Calculated properties

Formula	Space group	Method	Remark	Energy of the first plasmon for the polarisation of highest conductivity or averaged over polarisations [eV]
Ti2InN	P63/mmc	r²SCAN, for the best-conducting or the mean polarisation	above a zero of ε1 at 0.75 eV that is too damped to count	14.45
Zr4Hf8MgLi3N16	I4/mmm, No. 139	r²SCAN, for the best-conducting or the mean polarisation	-	1.95